Formula & Space group & System & Theory & Remark & Δω$_{harm}$ (⁷Li → ⁶Li at the defect) [cm-1] & Harmonic vibrational frequency shift on substituting ¹⁰B for the defect's ¹¹B [cm-1] \\
\hline
wurtzite GaN & No. 186 & (Li$_{i}$–B$_{Ga}$) defect complex, charge +1, Cs symmetry, local vibrational mode: the 3rd highest of 9, in a phonon gap & r²SCAN & its lab check passed, but had no case like this & 0.7 & 2.6 \\